DFT results

formula & space group & case & functional & on-site force constant along the stiffest axis (all other atoms fixed) [eV/Å²] & on-site IFC (intermediate axis, other atoms fixed) [eV/Å²] & smallest eigenvalue of the on-site force-constant matrix with all other atoms held fixed [eV/Å²] \\
\hline
zinc-blende SiGe & F-43m & B on Ge's site next to interstitial O, an ordered alloy, charge -1, Cs symmetry, atom: the defect's O, with 1 B and 1 Si as neighbours & r²SCAN & 60.7 & 1.84 & 1.29 \\
monoclinic ZrO2 & P21/c & La on Zr's site next to N on O's site, charge 0, at a 4-fold site of O, C1 symmetry, atom: the defect's N, with 1 O, 3 Zr and 1 La as neighbours & r²SCAN & 23.4 & 21.5 & 9.86 \\